Simulation summary

We ran HSE06 on interstitial Co in monoclinic HfO2 in P21/c (net spin 0 μB at charge -1 and 1 μB at charge -2) (remark: a lower electronic state was found; one charge is never the lowest (negative U); one vibration describes it poorly; from an extrapolated curve; such values missed their lab check) and found that its Huang Rhys factor (charge -2, from the geometry of charge -1) is 87.

We ran r2SCAN on B at the Si position paired with a H interstitial defect in beta-silicon nitride in No. 176 (total magnetic moment 1 μB for q = -1 and 0 μB for q = -2, metastable configuration at q = -2) (remark: one charge is never the lowest (negative U); it has rearranged away from the named sites; the pair isn't bound at some charges; one vibration describes it poorly; such values missed their lab check) and found that its Huang Rhys factor (charge -1, from the geometry of charge -2) is 34, its effective phonon energy (charge -1, along the -1/-2 configuration coordinate) is 53 meV, its Huang Rhys factor (charge -2, from the geometry of charge -1) is 16, its effective phonon energy (charge -2, along the -1/-2 configuration coordinate) is 104 meV and its emission width at 0 K (electron capture at charge -1) is 0.46 eV.

When Ru on Al's site in α-Al2O3 in R-3c (net spin 2 μB at charge -3 and 1 μB at charge -4, in a metastable form at charge -3) is calculated with DD-r²SCAN (remark: one charge is never the lowest (negative U); an unsure charge correction; one vibration describes it poorly; such values missed their lab check), the Huang Rhys factor (charge -3, from the geometry of charge -4) is 74, the effective phonon energy (charge -3, along the -3/-4 configuration coordinate) is 41 meV, the effective phonon energy (charge -4, along the -3/-4 configuration coordinate) is 51 meV and the emission width at 0 K (hole capture at charge -4) is 0.56 eV.

When F at the O position in α-quartz silica (spin-polarized, total moment 0 μB at charge state +1 and 1 μB at charge state 0) is calculated with HSE06 (remark: one charge is never the lowest (negative U); one vibration describes it poorly; such values missed their lab check), the Huang Rhys factor (charge +1, from the geometry of charge 0) is 53, the effective phonon energy (charge +1, along the +1/0 configuration coordinate) is 57 meV, the effective phonon energy (charge 0, along the +1/0 configuration coordinate) is 43 meV and the emission width at 0 K (hole capture at charge 0) is 0.66 eV.

We ran r2SCAN on Y at the Si position in zinc-blende Si₀.₅Ge₀.₅ in No. 216 (atomically ordered alloy, net magnetization 0 μB/cell (q = +1), 1 μB/cell (q = 0)) (remark: one vibration describes it poorly; such values missed their lab check) and found that its Huang Rhys factor (charge +1, from the geometry of charge 0) is 32, its effective phonon energy (charge +1, along the +1/0 configuration coordinate) is 9 meV, its Huang Rhys factor (charge 0, from the geometry of charge +1) is 20, its effective phonon energy (charge 0, along the +1/0 configuration coordinate) is 6 meV and its emission width at 0 K (electron capture at charge +1) is 0.04 eV.

When N at the O position paired with a vacancy on the O sublattice in InGaZnO₄ (IGZO) in No. 10 (cation-ordered, O sites with 2 Ga + 2 Zn (mean 2.03 Å) and 3 In + 1 Zn (mean 2.12 Å) neighbours, moment 0 μB in charge state +3 and 1 μB in charge state +2) is calculated with HSE06 (remark: one charge is never the lowest (negative U); a lower electronic state was found; the pair isn't bound at some charges; an unsure charge correction; one vibration describes it poorly; such values missed their lab check), the Huang Rhys factor (charge +3, from the geometry of charge +2) is 69, the effective phonon energy (charge +3, along the +3/+2 configuration coordinate) is 28 meV and the effective phonon energy (charge +2, along the +3/+2 configuration coordinate) is 36 meV.

When interstitial Au in diamond cubic Si in Fd-3m (net spin 1 μB at charge 0 and 0 μB at charge -1, in a metastable form at charge 0) is calculated with HISS (remark: one charge is never the lowest (negative U); one vibration describes it poorly; from an extrapolated curve; such values missed their lab check), the Huang Rhys factor (charge -1, from the geometry of charge 0) is 62.

When a Ti interstitial defect in GaN (gallium nitride) (spin-polarized, total moment 1 μB at charge state +3 and 2 μB at charge state +2) is calculated with HISS (remark: one vibration describes it poorly; such values missed their lab check), the Huang Rhys factor (charge +3, from the geometry of charge +2) is 38, the effective phonon energy (charge +3, along the +3/+2 configuration coordinate) is 20 meV, the Huang Rhys factor (charge +2, from the geometry of charge +3) is 50, the effective phonon energy (charge +2, along the +3/+2 configuration coordinate) is 21 meV, the emission width at 0 K (electron capture at charge +3) is 0.35 eV and the emission width at 0 K (hole capture at charge +2) is 0.29 eV.